Calculated properties

Compound; Symmetry; System; Method; Remark; Result
a-InGaZnO4 (low density, 4.75 g/cc); -; O atom (bonded to 1 Ga and 2 Zn at 1.83 to 1.99 Å), defect-free quenched configuration #8; r2SCAN with semicore states; "such values missed their lab check; a learned potential made the glass; the sign means little, as η is near 1"; C_Q (e²qQ/h) of ¹⁷O 5.00 MHz
hydroxylated α-Al2O3(0001) with 15.3 bridging OH/nm², after substitution of 10.2 OH/nm² by Br; -; reaction OH(surface) + 1/2 Br2(g) → Br(surface) + 1/2 O2(g) + 1/2 H2(g), periodic surface cell, 1.37 nm² in area; r2SCAN+rVV10; "not checked against measurements; a rebuilt layer, which a real surface needn't reach"; integral reaction energy at this coverage, averaged from zero coverage 2.52 eV
thermal ALD of Ru on Ru(0001) from Ru(EtCp)(dmpd), then O2; -; doses: 10 Pa for 2 s then 100 Pa for 10 s, with 5 s purges, dmpd: 2,4-dimethylpentadienyl; a mean-field microkinetic model on rev-vdW-DF2 (worse than guessing on published processes); "this model missed its lab check; the model has no sink for the precursor's carbon, so any that stays limits growth; self-limited growth"; net Ru GPC at 400 °C 1.6 atoms/nm²
gas-phase bond cleavage in SO2Br2⁻ yielding SO2Br + Br⁻; -; -; ωB97M-V//ωB97X-D3(BJ); not checked against measurements; dissociation energy D_0 1.67 eV
zinc-blende InP; F-43m; interstitial P, in its lowest form at each charge; DD-r2SCAN; -; "relaxation volume (charge state -1, electron reservoir at the VBM) 23.5 Å3; relaxation volume in charge state -1 with the Fermi level at the conduction band minimum 9.5 Å3; (dE_f/dε_∥)_min over orientations, (001) biaxial strain, tension positive, q = -1, E_F = E_VBM -164 meV/%; maximum dE_f/dε over defect orientations for biaxial tensile strain in the (001) plane, q = -1, E_F at the VBM -24 meV/%; minimum ∂E_form/∂ε over orientations, uniaxial tension along [110] with lateral relaxation, charge state -1, Fermi level at E_v -81 meV/%; upper limit over orientations of the formation energy vs. tensile strain slope, uniaxial stress along [110], charge -1, Fermi energy at the valence band edge -12 meV/%"
β-Si3N4(0001) terminated with 6.0 NH2 and 6.0 NH groups per nm²; -; reaction N-H* + Hf(OMe)4 → N-Hf(OMe)3* + MeOH (first ligand exchange), slab model with a 1.50 nm² lateral cell; transition-state theory on rev-vdW-DF2//r2SCAN+rVV10; "r2SCAN+rVV10 missed its lab check on barriers; the products lie above the transition state"; "log10 k_ads→TS (k in s⁻¹) at 100 °C 4.0; log10 k_ads→TS (k in s⁻¹) at 200 °C 5.9; log10 k_ads→TS (k in s⁻¹) at 300 °C 7.1; log10 k_ads→TS (k in s⁻¹) at 400 °C 7.9"
aqueous cleavage of the Si-N bond of Si(OH)3-NHSiH3 (a cluster model of silicon nitride) by water (helped by NH4⁺); -; associative pathway, 3 additional explicit waters, etchant concentration 1 mol/L; ωB97M-V/SMD//B3LYP-D4; "this method missed its lab check; ωB97M-V's Si-N barriers are far below those from measured etch rates"; "Gibbs free energy barrier at 25 °C (largest rise from the reactants or any preceding minimum) 71.1 kJ mol⁻¹; log10 of the Eyring rate constant per bond (s⁻¹) at 25 °C and 1 M etchant 0.3; log10 of the dilute-limit bimolecular TST rate constant per bond in M⁻¹ s⁻¹ at 25 °C 0.3"
AlH2Br adsorbed on W(110); -; -; detailed balance with unit sticking on RPBE//rev-vdW-DF2; "the same calculation in rev-vdW-DF2 missed its lab check on binding energies; some starts fell apart, so it may be short-lived"; "desorption rate constant at 200 °C, log10(k/s⁻¹) -13.4; desorption rate constant at 300 °C, log10(k/s⁻¹) -8.2; desorption rate constant at 400 °C, log10(k/s⁻¹) -4.5"